Computed values

Compound	Symmetry	System	Functional	Work function [eV]
AuReN2	P-6m2	(11-22) surface	r²SCAN	5.04
TiTa3Si2	Cmmm	(113) surface	r²SCAN	4.33
La$_{2}$RuPdGe$_{2}$ (001) surface	#115	-	r²SCAN	2.17
Zr$_{2}$BN (10$\bar{1}$2) surface	#194	-	r²SCAN	3.50
CoMnTe$_{2}$ (10$\bar{1}$0) surface	#164	-	r²SCAN	4.97
Mn$_{3}$Fe (012) surface	#47	-	r²SCAN	4.46
KHf2As3	P-3m1	(0001) surface	r2SCAN+rVV10	1.63
LaNi2In2	C2/m	(40-1) surface, no spin	GGA-PBEsol	3.81